[DFT-PBEsol] Hf3Ag2 [I4/mmm]: density of states within about 0.4 eV of the Fermi level = 0.845 states/eV per atom
[DFT-r2SCAN] B2 PdAl [Pm-3m, #221], Cd incorporated on the Al sublattice, sublattice concentration 1/16: density of states within about 0.4 eV of the Fermi level = 0.313 states/eV per atom
[DFT-PBEsol] Ca3AlO [Pm-3m, #221], Fe incorporated on the Al sublattice, 12.5% Fe-doped (remark: doubtful: the run may have ended in a false, metastable or unconverged electronic or spin state): density of states within about 0.4 eV of the Fermi level = 0.632 states/eV per atom, spin polarisation near the Fermi level = -20.67 %, net spin moment of the cell = 1.307 μB, largest spin moment on one atom = 2.559 μB
[DFT-PBEsol] Hf6Sn2Ge [P-62m]: density of states within about 0.4 eV of the Fermi level = 0.452 states/eV per atom